DFT results

r2SCAN gives recoil-free γ-ray resonance absorption by ruthenium-99 in Ge3Pt2RuSc3 (No. 38) a Ru isomer shift relative to Ru metal of -0.42 mm/s, a Ru Mössbauer quadrupole coupling constant e²qQ of -0.08 mm/s, a principal EFG component V_zz at the Ru site of -1.04 ×10²¹ V/m² and a (V_xx − V_yy)/V_zz at the Ru site of 0.29.